Computed values

Q: What does EV93 give for a neutral copper interstitial defect (Cu_i) in rhombohedral LiSc2BiO6 in R3, #146 (40-atom supercell)?
A: The computed ε(lowest unoccupied) − ε(highest occupied) is 0.595 eV.

Q: What does rVV10 give for trigonal Ti2Sn3S6Se4 in P3m1, #156?
A: The computed ε(lowest unoccupied) − ε(highest occupied) is 0.166 eV.

Q: What does hybrid DFT (HSE06) give for a neutral As-on-P antisite (site 1 of 3) in Nb4AsP3 in Pc (32-atom cell) (remark: doubtful)?
A: The computed ε(lowest unoccupied) − ε(highest occupied) is 0.251 eV.

Task: estimate the GW (G0W0@r2SCAN) result for tantalum substituting for magnesium (Ta_Mg) (4-fold site) in orthorhombic magnesium orthosilicate (Mg2SiO4) in Cmc2_1, #36 (on 1 of 12 sublattice sites).
Answer: computed ε(lowest unoccupied) − ε(highest occupied) 3.366 eV

Task: estimate the hybrid DFT (HSE06) result for tetragonal Sc4RuZn in P4/mmm, #123.
Answer: computed ε(lowest unoccupied) − ε(highest occupied) 0.000 eV

Q: What does DFT-PBEsol give for a neutral As vacancy (next to 4 In) in In4GaB2As7 in Imm2 (28-atom cell)?
A: The computed ε(lowest unoccupied) − ε(highest occupied) is 0.000 eV.

Q: What does HSE12s give for bromine substituting for selenium (Br_Se) (site 3 of 7) in trigonal Ga5Al3TeSe7 in P3m1, #156 (on 1 of 21 sublattice sites)?
A: The computed ε(lowest unoccupied) − ε(highest occupied) is 0.000 eV and the maximum local spin moment is 0.040 μB.

Task: estimate the DFT (r2SCAN) result for neutral antisite antimony on the phosphorus sublattice (Sb_P) (site 2 of 7) in rhombohedral ordered InP0.875Sb0.125 in R3m, #160 (48-atom supercell).
Answer: computed ε(lowest unoccupied) − ε(highest occupied) 0.000 eV

Q: What does vdW-DF2 give for tetradymite-type Sb2SeTe2?
A: The computed ε(lowest unoccupied) − ε(highest occupied) is 0.135 eV.

Task: estimate the hybrid DFT (HSE06) result for tellurium substituting for bromine (Te_Br) in a sheet of lutetium oxybromide (LuOBr) (25% Te substitution).
Answer: computed ε(lowest unoccupied) − ε(highest occupied) 0.000 eV

Task: estimate the optB86b-vdW result for orthorhombic LaInPo2 in Amm2, #38.
Answer: computed ε(lowest unoccupied) − ε(highest occupied) 0.105 eV

Task: estimate the DFT-PBEsol result for a neutral Cu interstitial in Y2CS in R-3m (28-atom cell).
Answer: computed ε(lowest unoccupied) − ε(highest occupied) 0.000 eV